First-principles data

Crystal; Space group; Theory; Isotropic shear modulus μ (Hill approximation) [GPa]; Aggregate Young's modulus Y (VRH) [GPa]; C11 [GPa]; C12 [GPa]; C13 [GPa]; C33 [GPa]
MgCa2S3; P-3m1; PET-OMat-S (machine-learned potential); 39.29; 97.29; 110.5; 37.26; 36.63; 115.1